Computed values

formula, system, functional, remark, result
oxygen vacancy near the a-HfO2/a-SiO2 interface, "0.3 Å into the amorphous HfO2 from interface 1, at a site bonded to 1 Hf + 1 Si", HSE06 hybrid DFT, one site in one model; a lower structure may be missing; this method missed its lab check; includes rebonding, mass-weighted displacement ΔQ between the charge states (+2/0) 15.4 amu^½ Å
a shorted capacitor of polar (Pca21) Hf0.5Zr0.5O2 (111) between Ru(0001) electrodes, "6 cation planes thick, ordered alloy, hcp Ru strained to fit the film, abrupt single-domain model, polarization counted from cubic fluorite, polarized from bottom to top, with one added H atom just above cation plane 1 from the bottom (by its place in the cubic fluorite), one per 45 Å², neutral cell, planes counted from the interface that the polarization points away from", r2SCAN+rVV10, not checked against measurements, out-of-plane polar cation-anion offset in cation plane 1 0.06 Å; out-of-plane polar cation-anion offset in cation plane 2 0.20 Å; out-of-plane polar cation-anion offset in cation plane 3 0.19 Å; out-of-plane polar cation-anion offset in cation plane 4 0.19 Å; out-of-plane polar cation-anion offset in cation plane 5 0.19 Å; out-of-plane polar cation-anion offset in cation plane 6 0.25 Å